Computed values

With r2SCAN+rVV10, we obtain for an α-In2Se3-type monolayer of Ga2Se2Te (Se-Ga-Se-Ga-Te from the bottom) (the polar form is the one with its fourfold metal below, uniform polarization reversal at fixed lattice, starting with the fourfold metal below and sixfold above, s is the path length over all atoms) (remark: not checked against measurements) an electrostatic potential difference at s = 0.39 Å (top vacuum minus bottom vacuum) of -0.75 V, an electrostatic potential difference at s = 0.73 Å (top vacuum minus bottom vacuum) of -0.61 V, an electrostatic potential difference at s = 1.08 Å (top vacuum minus bottom vacuum) of -0.40 V, an electrostatic potential difference at s = 1.44 Å (top vacuum minus bottom vacuum) of -0.19 V, an electrostatic potential difference at s = 1.8 Å (top vacuum minus bottom vacuum) of 0.00 V and an electrostatic potential difference at s = 2.21 Å (top vacuum minus bottom vacuum) of 0.19 V.